compound, space group, case, functional, remark, defect formation energy [eV]
ScCr2Pd9, P4/mmm, "neutral Pd vacancy (site 3 of 4), 48-atom cell, from the pure elements", PBEsol, not the ground state, 1.86
MnAuCuAl, F-43m, "neutral Au-on-Mn antisite, 32-atom cell, from the pure elements", PBEsol, -, 0.13
tetragonal NbFeNiGa, I-4m2, "V_{Ni}[0], 32-atom cell, from the pure elements", SevenNet-0 (machine-learned potential), doubtful: it relaxed to a cell whose proportions differ from the given one's by over 8%, 0.76
rhombohedral TaTe2H, R3m, "V_{H}[0], 28-atom cell, from the pure elements", rVV10, -, 0.51
trigonal Hf3S4Te2, P-3m1, "V_{S}[0] (site 2 of 2), 36-atom cell, from the pure elements", PET-OMAD-S (machine-learned potential), doubtful: it includes the strain energy of another functional's geometry, 4.04
trigonal La3RhAl3Ge2, P31m, "N_{i}[0], 27-atom cell, from the pure elements", r2SCAN, -, -0.84
orthorhombic ordered Sn0.375Ge0.25Si0.375, Pmm2, "Ge_{Sn}[0] (site 2 of 3), 32-atom cell, from the pure elements", HSE06, doubtful: it includes the strain energy of another functional's geometry, -0.15
trigonal MgCdZn4O6, P3, "Cd_{Zn}[0] (site 2 of 2), 36-atom cell, from the pure elements", AM05, doubtful: it includes the strain energy of another functional's geometry, 1.39
tetragonal La2Rh4AgAs3, P-4m2, "Ag_{La}[0], 30-atom cell, from the pure elements", PBEsol, doubtful: it relaxed to a cell whose proportions differ from the given one's by over 8%, 3.00
Mg3Y3PtGa2, P31m, "neutral Y-on-Mg antisite, 27-atom cell, from the pure elements", HSE06, doubtful: it includes the strain energy of another functional's geometry, 0.18
monoclinic Al5As3Se3, Pm, "V_{Se}[0] (2-fold site), 33-atom cell, from the pure elements", rMS-RPBEl, doubtful: it includes the strain energy of another functional's geometry, 2.13
trigonal CaMg8Y3, P3m1, "V_{Y}[0] (next to 12 Mg and 4 Y), 36-atom cell, from the pure elements", PBEsol, -, 1.95
quadruple perovskite LaFe4Cu3O12, -, "V_{Cu}[0], 40-atom cell, from the pure elements", r2SCAN, doubtful, 2.79
orthorhombic ordered AlP0.75As0.25, Pmm2, "V_{As}[0], 32-atom cell, from the pure elements", HSE06, -, 4.33
cubic ScZrNi2, Fm-3m, "Sc_{Ni}[0], 32-atom cell, from the pure elements", r2SCAN, doubtful, 2.41
CuSbS2, P-1, "neutral S vacancy (3-fold site), 32-atom cell, from the pure elements", PBEsol, -, 1.83
hexagonal W3MoSe4Te4, P-6m2, "V_{Se}[0] (next to 3 Mo), 48-atom cell, from the pure elements", rVV10, -, 3.21
trigonal ordered Hf0.2Ti0.8S2, P-3m1, "V_{S}[0] (site 3 of 5), 45-atom cell, from the pure elements", rev-vdW-DF2, doubtful: it includes the strain energy of another functional's geometry, 2.43
YGaSe2, R-3m, "neutral Se-on-Ga antisite, 28-atom cell, from the pure elements", LDA, doubtful: it includes the strain energy of another functional's geometry, 2.61
triclinic Ni3Sn2Sb2, P1, "Ni_{Sb}[0] (5-fold site), 35-atom cell, from the pure elements", MACE-MPA-0 (machine-learned potential), -, 1.01
tetragonal MnFe4Co2Ni, I4/mmm, "Mn_{Ni}[0], 32-atom cell, from the pure elements", r2SCAN, -, 0.52
CoCuIn2, P6/mmm, "neutral In-on-Co antisite, 36-atom cell, from the pure elements", SevenNet-l3i5 (machine-learned potential), -, 0.46
trigonal Bi2Sb4SeTe8, P3m1, "V_{Bi}[0] (site 1 of 2), 45-atom cell, from the pure elements", LDA, doubtful: it includes the strain energy of another functional's geometry, 2.44
monoclinic TiMnO4, P2/c, "V_{Ti}[0], 24-atom cell, from the pure elements", HSE06, not the ground state; doubtful: it includes the strain energy of another functional's geometry, 15.40